Calculated properties

* Mn2Co3Zn (P-3m1): SevenNet-0 (machine-learned potential) formation energy -0.07 eV per atom
* ordered VSe1.5Te0.5 (R3m, rhombohedral), on the lattice of Mo2Se3Te: rVV10 density of states within about 0.2 eV of the Fermi level 0.368 states/eV per atom, spin polarisation near the Fermi level -61.61 %, largest spin moment on one atom 0.950 μB